HfZrSnS6 [P3m1], +2% biaxial strain in the (0001) plane, other dimensions held / LDA / average electron effective mass 0.54 m₀
orthorhombic PbHfO3 (lead hafnate) [Amm2, no. 38], -1.2% biaxial strain in the (100) plane / GLLB-SC / average electron effective mass 0.37 m₀
Li3SrAlTe4 [P-43m], -1% biaxial strain in the (001) plane / LDA / average electron effective mass 0.30 m₀
trigonal LuYO3 [P3m1, no. 156] / PBE (remark: doubtful) / average electron effective mass 0.48 m₀
orthorhombic HfWO5 [Pmc2_1, no. 26], on the lattice of TiWO5 / PBEsol (remark: doubtful) / average electron effective mass 3.55 m₀
trigonal ordered Mg0.25Cd0.5Zn0.25O [P3m1, no. 156] / LDA / average electron effective mass 0.10 m₀
chalcopyrite silver aluminum telluride / LDA / average electron effective mass 0.09 m₀
cubic ordered Y2Mg0.5Zn0.5Se4 [F-43m, no. 216], at 1 GPa / vdW-DF / average electron effective mass 0.25 m₀